compound	symmetry	case	theory	remark	result
hexagonal V4AuC3	P63/mmc, #194	Ga substituting for Au (Ga_Au), 16.7% Ga	HSE06	-	N(E) within ~0.4 eV of EF 0.404 states/eV per atom
rhombohedral La7YGe3Se5	R3m, #160	-	PBEsol	-	N(E) within ~0.4 eV of EF 0.338 states/eV per atom; enthalpy of mixing ΔH_mix from the R-3m end members La8Ge3Se5 and Y8Ge3Se5 1.666 meV per atom
hexagonal Ba3Ga2Al3	P63/mmc, #194	-	TM	-	N(E) within ~0.4 eV of EF 0.471 states/eV per atom
LaRh2Zn3	P6/mmm	neutral Rh-on-Zn antisite, 36-atom cell	PBEsol	-	N(E) within ~0.4 eV of EF 0.591 states/eV per atom
orthorhombic CaRhIn4	Pmma, #51	Sn substituting for In (SnIn) (next to 2 Ca, 8 In and 2 Rh), 1 in 16	r2SCAN+rVV10+SOC	-	N(E) within ~0.4 eV of EF 0.221 states/eV per atom
rhombohedral Ni3AuSb8	R-3, #148	neutral antisite Sb on the Ni sublattice (SbNi), 48-atom cell	r²SCAN	-	N(E) within ~0.4 eV of EF 0.380 states/eV per atom
tetragonal Ca8PdAu5	I-4, #82	-	MS-B86bl	-	N(E) within ~0.4 eV of EF 0.504 states/eV per atom
Hf4Ti3CN6	R3m	-	HSE06	-	N(E) within ~0.4 eV of EF 0.277 states/eV per atom
tetragonal La2Pd3TiGe4	P-4m2, #115	-	MS1	-	N(E) within ~0.4 eV of EF 0.469 states/eV per atom
tetragonal Ba3Mg2Zn	P4/mmm, #123	-	LDA	-	N(E) within ~0.4 eV of EF 0.837 states/eV per atom
anti-CdI2-type dititanium monoxide	-	F substituting for O (FO), 1 in 9	r²SCAN	-	N(E) within ~0.4 eV of EF 0.407 states/eV per atom
tetragonal RhPd6Ni	P4/mmm, #123	Cu substituting for Rh (CuRh), 1 in 4	r²SCAN	-	N(E) within ~0.4 eV of EF 1.145 states/eV per atom; spin polarisation of the electronic states near the Fermi level -50.14 %; total magnetic moment per cell 16.67 Bohr magnetons; maximum local spin moment 1.234 Bohr magnetons
tetragonal Ru4Al	I4/m, #87	-	HSE06	-	N(E) within ~0.4 eV of EF 0.827 states/eV per atom
trigonal Zr6RhAs2	P31m, #157	-	HSE06	-	N(E) within ~0.4 eV of EF 0.596 states/eV per atom
δ-Al3Ni2	P-3m1	Bi substituting for Ni, 1 in 12	AM05	-	N(E) within ~0.4 eV of EF 0.241 states/eV per atom
alpha′-Ag3In	Pm-3m	Pd substituting for Ag, 1 in 24	PBEsol	doubtful	N(E) within ~0.4 eV of EF 0.321 states/eV per atom